1. corundum-type Ti2O3 in R-3c, Ir substituting for Ti, 1 in 16: GFN1-xTB (tight binding) density of states within about 0.4 eV of the Fermi level 1.416 states/eV per atom
2. Fe4MnSi7 in C2/m, distant dopant pair: rVV10 density of states within about 0.4 eV of the Fermi level 0.456 states/eV per atom, spin polarisation near the Fermi level 4.57 %, net spin moment of the cell 7.238 μB, largest spin moment on one atom 2.966 μB
3. GeMn2 in P63/mmc, Zn incorporated on the Ge sublattice (Zn_{Ge}), 1 in every 12 substituted: PBEsol density of states within about 0.4 eV of the Fermi level 0.971 states/eV per atom, spin polarisation near the Fermi level -7.77 %, net spin moment of the cell 49.6 μB, largest spin moment on one atom 2.333 μB
4. AlCo2Si2 in P-3m1, Ni incorporated on the Co sublattice (Ni_{Co}), 1 in every 18 substituted: HSE06 density of states within about 0.4 eV of the Fermi level 0.216 states/eV per atom
5. MoSeTe3Zr in P3m1: rVV10 density of states within about 0.4 eV of the Fermi level 0.416 states/eV per atom
6. Fe3Co6Ni2Pd4 in Cm: r2SCAN density of states within about 0.4 eV of the Fermi level 0.944 states/eV per atom, spin polarisation near the Fermi level -72.53 %, largest spin moment on one atom 2.996 μB
7. CaNbRh in P4/nmm, Zr incorporated on the Ca sublattice (Zr_{Ca}), 1 in every 8 substituted: LDA density of states within about 0.4 eV of the Fermi level 0.804 states/eV per atom
8. B4MoNbTa2 in Amm2: r2SCAN+SOC density of states within about 0.4 eV of the Fermi level 0.301 states/eV per atom
9. Cu12NiPt3 in Im-3m: LDA density of states within about 0.4 eV of the Fermi level 0.551 states/eV per atom
10. YbZn11 in I41/amd: HSE03 density of states within about 0.4 eV of the Fermi level 0.172 states/eV per atom
11. AuBi3Ni in P21/m: SG4 density of states within about 0.4 eV of the Fermi level 0.447 states/eV per atom
12. Hf3Si2 in P4/mbm: vdW-DF-cx density of states within about 0.4 eV of the Fermi level 0.665 states/eV per atom